[r2SCAN+rVV10] substrate-free Hf0.5Zr0.5O2 film 6 cation layers thick, cut parallel to the (001) plane of the tetragonal P42/nmc crystal, hkl relative to a 3.6 Å × 3.6 Å × 5.2 Å cell, alternating Hf and Zr cation planes, each surface covered with 4 H2O per 26 Å² cell (remark: not checked against measurements; it may have no barrier to the lower form; some molecules are loosely bound and turn easily; sensitive to the arrangement of H; only metastable): mean Bader charge of H2O bound to no cations (at the face with the lower vacuum level) = 0.00 e, mean bond length of H2O bound to 2 cations (at the face with the lower vacuum level) = 2.44 Å, mean Bader charge of H2O bound to 2 cations (at the face with the lower vacuum level) = -0.02 e